First-principles data

formula & space group & case & functional & V/N [Å^3/atom] \\
\hline
Li$_2$BiNbO$_6$ & Amm2, #38 & +1.5% uniaxial strain along [010] & PET-OMat-S (machine-learned potential) & 15.6 \\